[DFT (r2SCAN)] Lu3Ru2Hg (P4/mmm): plasma frequency ω_p = 5.49 eV, root mean square (RMS) electron velocity on the Fermi surface = 6.28 ×10⁵ m/s, ρ·λ = 11.0 ×10⁻¹⁶ Ω m², ħω_p,min = 5.40 eV, max. plasma freq. = 5.66 eV, resistivity scaling figure of merit ρλ for the best axis = 10.9 ×10⁻¹⁶ Ω m²
[DFT (r2SCAN)] Sc2NiRhIn4 (Amm2): plasma frequency ω_p = 3.84 eV, root mean square (RMS) electron velocity on the Fermi surface = 4.53 ×10⁵ m/s, ρ·λ = 16.0 ×10⁻¹⁶ Ω m², ħω_p,min = 3.34 eV, max. plasma freq. = 4.32 eV, resistivity scaling figure of merit ρλ for the best axis = 13.4 ×10⁻¹⁶ Ω m²
[DFT (r2SCAN)] GaMoNbC (P6₃mc, no. 186): plasma frequency ω_p = 4.56 eV, root mean square (RMS) electron velocity on the Fermi surface = 4.49 ×10⁵ m/s, ρ·λ = 11.8 ×10⁻¹⁶ Ω m², ħω_p,min = 2.93 eV, max. plasma freq. = 5.19 eV, resistivity scaling figure of merit ρλ for the best axis = 9.34 ×10⁻¹⁶ Ω m²
[DFT (r2SCAN)] Zr6BiSb (Pm-3): plasma frequency ω_p = 3.98 eV, root mean square (RMS) electron velocity on the Fermi surface = 3.18 ×10⁵ m/s, ρ·λ = 10.5 ×10⁻¹⁶ Ω m²
[DFT (r2SCAN)] Sc₄GeSiC₂ (P6̄m2, no. 187): plasma frequency ω_p = 4.92 eV, root mean square (RMS) electron velocity on the Fermi surface = 9.59 ×10⁵ m/s, ρ·λ = 19.8 ×10⁻¹⁶ Ω m², ħω_p,min = 0.91 eV, max. plasma freq. = 5.99 eV, resistivity scaling figure of merit ρλ for the best axis = 13.4 ×10⁻¹⁶ Ω m²
[DFT (r2SCAN)] Rh₃LuC (Pm3̄m, no. 221): plasma frequency ω_p = 1.59 eV, root mean square (RMS) electron velocity on the Fermi surface = 4.30 ×10⁵ m/s, ρ·λ = 104 ×10⁻¹⁶ Ω m²
[DFT (r2SCAN)] YIrIn5 (P4/mmm): plasma frequency ω_p = 4.69 eV, root mean square (RMS) electron velocity on the Fermi surface = 7.79 ×10⁵ m/s, ρ·λ = 19.1 ×10⁻¹⁶ Ω m², ħω_p,min = 3.80 eV, max. plasma freq. = 5.07 eV, resistivity scaling figure of merit ρλ for the best axis = 16.6 ×10⁻¹⁶ Ω m²
[DFT (r2SCAN)] Ca2MgZn3Si4 (P-4m2): plasma frequency ω_p = 4.71 eV, root mean square (RMS) electron velocity on the Fermi surface = 9.18 ×10⁵ m/s, ρ·λ = 23.1 ×10⁻¹⁶ Ω m², ħω_p,min = 1.62 eV, max. plasma freq. = 5.65 eV, resistivity scaling figure of merit ρλ for the best axis = 16.5 ×10⁻¹⁶ Ω m²